| formula | symmetry | system | method | remark | calculated minimum direct energy gap [eV] | experiment |
|---|---|---|---|---|---|---|
| CuInSTe | R3m | (11-20) surface, 4.2 Å film | rSCAN | - | 1.351 | - |
| WMo2Si6 | C222 | - | r2SCAN meta-GGA | doubtful: the gap is so narrow that the bands may be crossed or inverted | 0.699 | - |
| (11-20)-oriented ordered CdSe0.5Te0.5 surface | P3m1 | d_slab = 4.5 Å | PBE0@PBE | - | 3.634 | - |
| (11-20)-oriented ordered Ga0.5Al0.5N surface | R3m | d_slab = 6.3 Å | DFT (PBEsol) | - | 2.156 | - |
| TlI | - | (110)-cut slab, thickness t ≈ 15 Å | DFT-LDA | - | 1.662 | - |
| B1 CsCl | - | - | HSE06@PBE | - | 6.351 | CsCl (Pm-3m): band gap = 8.3 eV |
| (001)-oriented rock salt LiBr surface | - | d_slab = 13.8 Å | HSE06@PBE | - | 6.013 | bulk LiBr (NaCl structure, Fm-3m): band gap = 7.6 eV |
| SnGeSeTe | Pmc21 | sheet, 2 layers | PBE0@PBE | - | 1.966 | - |